Si(110), with one H on each top Si atom, Cl atom (in ClMoO2; bonded to Mo) of the adsorbed product of the step Si-H* + MoO2Cl2 → Si-MoO2Cl* + HCl, coverage 0.80 per nm² by r2SCAN ΔSCF on r2SCAN+rVV10 geometries (remark: not checked against measurements; the product may have lower forms; less sure, as electrons probably drifted into a level that the hole pulls down) → Cl 2p3/2 XPS chemical shift referenced to the Cl atom bonded to Mo in the free MoO2Cl2 molecule -2.58 eV, final-state contribution to the Cl 2p3/2 core-level shift relative to Cl bonded to Mo in gas-phase MoO2Cl2 -1.88 eV
amorphous SiO2 with 4.1 Si-CH3 per nm², Cl atom (bonded to Al; one of 3 alike) of intact adsorbed AlCl3, coverage 0.69 per nm² by PBEsol ΔSCF on r2SCAN+rVV10 geometries (remark: not checked against measurements; one small patch, and a learned potential made the glass) → Cl 2p3/2 XPS chemical shift referenced to the Cl atom bonded to Al in the free AlCl3 molecule -2.61 eV